Simulation summary

Hf2TlC in P63/mmc, (10-10) surface, 11.5 Å film / HSE06 hybrid DFT / calculated band gap 0.00 eV
Al₄GaAsSb₄ in Imm2, No. 44 / HSE06 hybrid DFT / calculated band gap 1.30 eV
BaSrPtSi, (11-20) film, about 11 Å thick (on the ordered crystal's own axes) / HISS+SOC / calculated band gap 0.00 eV
Co₃Si₃Ge in Cm, No. 8 / SG4 / calculated band gap 0.00 eV
intermetallic PtPd₃Ag₂, slab cut parallel to the (001) plane, thickness ≈ 8 Å, indices referred to the ordered cell, Cu substituted for the outermost Ag / r2SCAN meta-GGA / calculated band gap 0.00 eV
(100)-oriented intermetallic CoGa₂ surface in I4/mmm, No. 139, film 4.0 angstroms in thickness / HSE06 hybrid DFT / calculated band gap 0.00 eV
SrCuP (strontium copper phosphide) in P6̄m2, No. 187, (112̄0) face, film 10.1 angstroms in thickness / HISS+SOC / calculated band gap 0.99 eV
RuRh2Pd in R-3m, (11-20) surface, 5.4 Å film / DFT (PBEsol) / calculated band gap 0.00 eV